Calculated properties

compound & space group & functional & result \\
\hline
triclinic BaFe$_2$(P$_2$O$_7$)$_2$ & P-1 & r2SCAN+U & B/G 1.27; longitudinal speed of sound 5.78 km s⁻¹; v$_t$ 3.58 km s⁻¹; Debye sound velocity v$_D$ 3.95 km s⁻¹; Debye temperature θ$_D$ 493 K; κ$_{min}$ 1.3 W m-1 K-1 \\
rhombohedral Ca$_3$Ni$_7$C$_2$ & R-3m & r2SCAN & imaginary dielectric function ε$_2$ (interband only) at 3 eV 11; imaginary dielectric function ε$_2$ (interband only) at 5 eV 6.4 \\
orthorhombic Y$_2$MoO$_5$ & Pnma & r2SCAN+U & Mo magnetic moment 1.19 μB \\
Ba4Cu3In & Pmm2 & r2SCAN & elastic stiffness constant C$_{44}$ 7.3 GPa; elastic stiffness constant C$_{55}$ 10.3 GPa; elastic stiffness constant C$_{66}$ 3.7 GPa \\
triclinic NH$_4$Fe(HAsO$_4$)$_2$ & P-1 & r2SCAN+U shifted to the HSE06 gap & direct absorption edge (α = 1 μm⁻¹) 3.81 eV; calculated E$_{onset}$ − E$_g$ 0.08 eV; direct absorption edge (α = 10 μm⁻¹) 4.70 eV; α$_{dir}$(589 nm) 0.00 per μm; ideal solar cell efficiency η (thickness L = 0.5 μm, direct absorption) 0.2 % \\
orthorhombic CoTiTe$_2$ & Cmce & r2SCAN+rVV10 & plasma frequency ω$_p$ 1.30 eV; rms band velocity at the Fermi level 2.62 ×10⁵ m/s; ρ$_{0λ}$ product 88.6 ×10⁻¹⁶ Ω m²; lowest Drude plasma frequency 0.55 eV; maximum plasma energy ħω_p 1.71 eV; ρλ along the most favorable axis 51.8 ×10⁻¹⁶ Ω m² \\
rhombohedral Sc$_4$CoNi$_2$Rh & R-3m & r2SCAN & Rh 4d electron count per atom (filled states) 8.4; barycentre of the filled part of the Rh 4d band referenced to the Fermi energy -2.99 eV \\
Pb2AcPaS6 & R3 & r2SCAN+rVV10 shifted to the HSE06 gap & n$_∞$ 2.57; optical dielectric constant 6.58; n at 589 nm 2.76; Δn(λ → ∞) 0.075; 589 nm birefringence 0.089; ν$_d$ 9.9 \\